formula, space group, functional, elastic constant C44 [GPa]
rhombohedral TiSiC2, R3m, MACE-MPA-0 (machine-learned potential), 57.40